First-principles data

amorphous SiO2 (1.4 free OH per nm²), ligand transfer O* + COCl2 → O-COCl* + Cl*, which hands Cl to a top Si atom (originally bonded to 4 O), surface unit cell of 1.45 nm² by r²SCAN+rVV10 (remark: one patch of a glass that a learned potential made; the site is in a strained three-membered ring; the surface is metastable, as it has a lower form) → r(Cl-Si) at the TS, bond formed 2.64 Å, r(C-O) at the TS, bond formed 1.50 Å, r(C-Cl) at the TS, bond broken 2.21 Å, lower bound on the magnitude of the transition-state imaginary frequency 154 cm^-1